Q: What does BLYP give for tetragonal CuGa$_8$Lu$_2$ (P4/mmm)?
A: The lowest Γ-point phonon frequency excluding acoustic modes (imaginary reported as negative) is 42.05 cm-1.

Task: estimate the revPBE result for rhombohedral C$_3$Nb$_2$Ta (R32) (ε_[0001] = +3%, uniaxial).
Answer: lowest Γ-point phonon frequency excluding acoustic modes (imaginary reported as negative) 134.0 cm-1

Task: estimate the RPBE result for WSi2 (P4/mmm).
Answer: lowest Γ-point phonon frequency excluding acoustic modes (imaginary reported as negative) 193.1 cm-1

Q: What does r2SCAN meta-GGA give for antiperovskite CInY$_3$ ((110) in-plane biaxial strain of +1.2%)?
A: The lowest Γ-point phonon frequency excluding acoustic modes (imaginary reported as negative) is 92.68 cm-1.